DFT results

compound & space group & method & electrons per atom (filled shells, Sc 3d) & band centre from the Fermi level (filled shells, Sc 3d) [eV] & electrons per atom (filled shells, Au 5d) & band centre from the Fermi level (filled shells, Au 5d) [eV] & electrons per atom (filled shells, Zn 3d) & band centre from the Fermi level (filled shells, Zn 3d) [eV] \\
\hline
ScAuZnIn & F-43m, #216 & r2SCAN & 2.1 & -2.50 & 9.6 & -5.56 & 10 & -8.08 \\